| Compound | Symmetry | System | Method | Remark | Activation energy for Ru-vacancy-mediated diffusion at equilibrium under Ru-rich conditions, referenced to the most stable site [eV] | Ti-rich equilibrium activation enthalpy of diffusion via V_Ru, with its most stable site as the zero of energy [eV] |
|---|---|---|---|---|---|---|
| RuTi | Pm-3m, cubic | Nb dissolved, rich limits from the elemental reference phases or the onset of spontaneous vacancy formation, neglecting secondary compound phases | RPBE on r²SCAN geometries | the same calculation in r2SCAN missed its lab check; this route is in doubt | 8.57 | 4.92 |